Calculated properties

a freestanding (101)-oriented HfO2 thin film 8 cation layers thick, cut from the ferroelectric orthorhombic Pca2_1 phase (P ∥ c, 3 NH3(ads) per face, 36 Å² cell) was studied in one-shot HSE06 on r2SCAN+rVV10 orbitals and geometries (remark: not checked against measurements), where its polymorph energy of the bulk from which the slab was cut, measured from the monoclinic (P21/c) bulk equals 71.9 meV per cation.

a freestanding (010)-oriented ZrO2 thin film 4 cation layers thick, cut from the ferroelectric orthorhombic Pca2_1 phase (polar c axis, 2 O replaced with F (2 F per O) on each face of a 27 Å² surface cell) was studied in HSE06 on r2SCAN+rVV10 geometries (remark: not checked against measurements), where its polymorph energy of the bulk from which the slab was cut, measured from the monoclinic (P21/c) bulk equals 62.7 meV per cation.

Within r2SCAN+rVV10, an isolated slab with 6 metal-atom layers built from bulk P42/nmc Hf0.5Zr0.5O2 in the (001) orientation (indices based on a 3.6 × 3.6 × 5.2 Å unit cell, layered Hf/Zr ordering, 1 adsorbed HCl per face, 26 Å² surface cell) (remark: not checked against measurements) is found to have a polymorph energy of the bulk from which the slab was cut, measured from the monoclinic (P21/c) bulk of 94.5 meV per cation.